First-principles data

AlAs₃Ga₃P (Pmm2) | r²SCAN (remark: doubtful) | CBM effective mass: 0.11 m0
AlBN₂ (P3m1), Ge at the B position, 1 of 9 replaced | revTPSS | net μ_spin per cell: 1 Bohr magnetons | maximum spin magnetic moment on a single atom: 0.186 Bohr magnetons
CuNbPtRh (I4̄m2), (1 0 0) surface, 3.9 Å thick film | r²SCAN | work function Φ: 4.99 eV
CoNi₂Ru (R3̄m), (112̄0) surface, 6.3 Å thick film | HSE (remark: doubtful) | work function Φ: 4.22 eV
BaBi₂Mg₂ (I4/mmm), neutral Ba vacancy defect, 45-site supercell, all Δμ = 0 relative to the elemental phases | HSE (remark: doubtful: it includes the strain energy of another functional's geometry) | defect formation enthalpy ΔHf: 3.36 eV
AgAs₂ (P2₁/c), (1 1 0) surface, 11.9 Å thick film | GGA-PBEsol | avg. NN distance rNN: 2.470 Å | z_max − z_min of the slab's atomic positions: 11.53 Å | min. internuclear distance: 2.359 Å
Au₂GeHgS₄ (Pmn2₁) | GGA-PBEsol | computed bandgap energy: 0.57 eV
Mg₄SbSn (P4/mmm), (1 0 1) surface, 15.7 Å thick film | GGA-PBEsol | work function Φ: 2.96 eV
Ag₄AuSn (Pm) | HSE | density of states within about 0.4 eV of the Fermi energy: 0.211 states/eV per atom
Fe₈Sn (I4/mmm), (1 0 1) surface, 12.9 Å thick film | r²SCAN | magnetic moment: 2.46 Bohr magnetons per atom
FeGaZr₄ (P4/mcc), neutral Zr vacancy defect, supercell size: 24 atoms | HISS | density of states within about 0.4 eV of the Fermi energy: 0.768 states/eV per atom
monoclinic Pt₃Si, Sb at the Si position, 1 of 8 replaced | r²SCAN | ΔE_sub: 1.92 eV